| Formula | Case | Theory | Remark | Result |
|---|---|---|---|---|
| hexafluoroacetylacetone (enol) adsorbed on TiN(111), with a full layer of NH in the places of the next N | 1.08 intact molecules per nm² | r²SCAN+rVV10 | an idealized termination; a bond of the surface opens | shortest bond from adsorbate C to surface Ti 2.10 Å; shortest bond from adsorbate O to surface Ti 1.91 Å; shortest hydrogen bond (N-H···F, from the surface's H to the acceptor) 2.20 Å |
| HfCp(NMe2)3 adsorbed on bare Ti(0001) | coverage 0.84 per nm², intact | rev-vdW-DF2 | the program warned about an electronic state; at best metastable, as a reacted form is lower in r2SCAN+rVV10 | shortest bond from adsorbate C to surface Ti 2.09 Å |
| 1,3-dimethylimidazol-2-ylidene adsorbed on hydroxylated anatase TiO2(001), with 4.7 terminal OH per nm² | 0.78 intact molecules per nm² | r²SCAN+rVV10 | the real surface's reconstruction is left out; at best metastable, as a reacted form is lower in r2SCAN+rVV10 | shortest bond from adsorbate C to surface Ti 2.29 Å; largest change in C-N bond length on adsorption 0.011 Å |
| BMe3 adsorbed on bare C54-TiSi2(001) | 0.64 intact molecules per nm² | r²SCAN+rVV10 | the thin slab distorts; the surface is metastable, as it has a lower form; a bond of the surface opens | shortest bond from adsorbate C to surface Ti 2.45 Å; shortest bond from adsorbate B to surface Si 2.15 Å; largest change in B-C bond length on adsorption 0.070 Å; largest change in C-H bond length on adsorption 0.026 Å |
| COH* on Si/Ti-terminated Ti5Si3(0001) | - | rev-vdW-DF2 | the program warned about an electronic state | shortest bond from adsorbate C to surface Ti 1.96 Å; shortest bond from adsorbate O to surface Ti 2.19 Å; C-O bond length within the adsorbate 1.42 Å; O-H bond length within the adsorbate 0.98 Å |
| CH3NCH2 on Si-terminated TiSi(210) (b < c < a setting) | - | rev-vdW-DF2 | - | shortest bond from adsorbate C to surface Ti 2.28 Å; shortest bond from adsorbate H to surface Ti 2.11 Å; shortest bond from adsorbate N to surface Si 1.87 Å; shortest bond from adsorbate N to surface Ti 2.12 Å; longest C-H bond length within the adsorbate 1.13 Å; longest C-N bond length within the adsorbate 1.47 Å |